B₄AlSb₃As₂ (space group Imm2), uniaxially strained by +2.25% along [001]
functional: r2SCAN
longest distance from As to its first shell of neighbours: 2.208 Å
mean transverse strain: -0.463 %

In₂Ga₂AsP₂Sb (space group P2), at 1 GPa
functional: r2SCAN
longest distance from As to its first shell of neighbours: 2.611 Å
change in volume: -1.496 %

Al₅PAsSb₃ (space group Imm2), at 2 GPa
functional: r2SCAN
longest distance from As to its first shell of neighbours: 2.478 Å
change in volume: -2.865 %

InAlAsSb (space group Pmm2), -2.4% biaxial strain in the (100) plane
functional: r2SCAN
longest distance from As to its first shell of neighbours: 2.626 Å
strain normal to the (100) plane: 1.677 %

In₃AlAs₂Sb₂ (space group Cmm2), uniaxially strained by +1% along [010]
functional: HSE06
longest distance from As to its first shell of neighbours: 2.684 Å
mean transverse strain: -0.264 %

ordered ScP₀.₂₅As₀.₇₅ (space group Cmmm), uniaxially strained by -3% along [010]
functional: r2SCAN
longest distance from As to its first shell of neighbours: 2.758 Å
mean transverse strain: 0.457 %

monoclinic SiAs (space group C2/m), at 3 GPa
functional: r²SCAN+D3(BJ)
longest distance from As to its first shell of neighbours: 2.385 Å
change in volume: -8.235 %

In₃AlAs₃Sb (space group Pmm2), at 2 GPa
functional: HSE06
longest distance from As to its first shell of neighbours: 2.643 Å
change in volume: -3.194 %